monoclinic BaSrBiTaO₆ (P2₁), temperature: 300, carriers: holes, doping: 19 by r2SCAN meta-GGA -> mobility of holes at 300 K by AMSET along the second-best axis 18 cm²/(V s), share of polar phonons in the pure crystal's scattering of holes at 300 K 93 %, rate at which polar phonons scatter holes in the pure crystal at 300 K 93.7 per ps, mobility with 10¹⁹ holes per cm³ at 300 K by AMSET 31 cm²/(V s), conductivity with 10¹⁹ holes per cm³ at 300 K by AMSET 49 S/cm, holes' deformation potential 3.5 eV
InGa2AsP2 (Imm2), temperature: 300, carriers: holes, doping: 19 by r2SCAN meta-GGA -> mobility of holes at 300 K by AMSET along the second-best axis 233 cm²/(V s), share of polar phonons in the pure crystal's scattering of holes at 300 K 89 %, rate at which polar phonons scatter holes in the pure crystal at 300 K 12.7 per ps, mobility with 10¹⁹ holes per cm³ at 300 K by AMSET 184 cm²/(V s), conductivity with 10¹⁹ holes per cm³ at 300 K by AMSET 295 S/cm, peak figure of merit with holes at 300 K for an assumed lattice 0.32
cubic LiAgS (F4̄3m), temperature: 300, carriers: holes, doping: 19 by r2SCAN meta-GGA -> mobility of holes at 300 K by AMSET along the second-best axis 17 cm²/(V s), share of polar phonons in the pure crystal's scattering of holes at 300 K 86 %, mobility with 10¹⁹ holes per cm³ at 300 K by AMSET 23 cm²/(V s), conductivity with 10¹⁹ holes per cm³ at 300 K by AMSET 37 S/cm, peak figure of merit with holes at 300 K for an assumed lattice 0.41, holes' deformation potential 1.8 eV
rhombohedral CsRbSn₂O₃ (R3̄m), temperature: 300, carriers: holes, doping: 19 by r2SCAN meta-GGA -> mobility of holes at 300 K by AMSET along the second-best axis 54 cm²/(V s), share of polar phonons in the pure crystal's scattering of holes at 300 K 100 %, mobility with 10¹⁹ holes per cm³ at 300 K by AMSET 91 cm²/(V s), conductivity with 10¹⁹ holes per cm³ at 300 K by AMSET 146 S/cm, peak figure of merit with holes at 300 K for an assumed lattice 0.09, holes' deformation potential 1.0 eV
orthorhombic Rb₂PtTe₂ (Immm), temperature: 300, bands: hse06, carriers: holes, doping: 19 by AMSET (r2SCAN's bands fitted to HSE06's, with spin-orbit coupling) -> mobility of holes at 300 K by AMSET along the second-best axis 8 cm²/(V s), share of polar phonons in the pure crystal's scattering of holes at 300 K 99 %, rate at which polar phonons scatter holes in the pure crystal at 300 K 155.9 per ps, conductivity with 10¹⁹ holes per cm³ at 300 K by AMSET 43 S/cm, Seebeck coefficient with 10¹⁹ holes per cm³ at 300 K by AMSET 330 μV/K
trigonal CsRbPtC₂ (P3m1), temperature: 300, carriers: holes, doping: 19 by r2SCAN meta-GGA -> mobility of holes at 300 K by AMSET along the second-best axis 0 cm²/(V s), share of polar phonons in the pure crystal's scattering of holes at 300 K 90 %, rate at which polar phonons scatter holes in the pure crystal at 300 K 210.2 per ps, conductivity with 10¹⁹ holes per cm³ at 300 K by AMSET 36 S/cm, holes' deformation potential 3.7 eV, electronic permittivity, as AMSET was given it 6.3
kesterite Cu2ZnSiS4 (I-4), temperature: 300, bands: hse06, carriers: holes, doping: 19 by AMSET (r2SCAN's bands fitted to HSE06's, with spin-orbit coupling) -> mobility of holes at 300 K by AMSET along the second-best axis 23 cm²/(V s), share of polar phonons in the pure crystal's scattering of holes at 300 K 90 %, rate at which polar phonons scatter holes in the pure crystal at 300 K 48.4 per ps, conductivity with 10¹⁹ holes per cm³ at 300 K by AMSET 22 S/cm, Seebeck coefficient with 10¹⁹ holes per cm³ at 300 K by AMSET 470 μV/K
rhombohedral CaSnTe₂ (R3̄m), temperature: 300, carriers: holes, doping: 19 by r2SCAN meta-GGA -> mobility of holes at 300 K by AMSET along the second-best axis 99 cm²/(V s), holes' deformation potential 2.6 eV, electronic permittivity, as AMSET was given it 10.9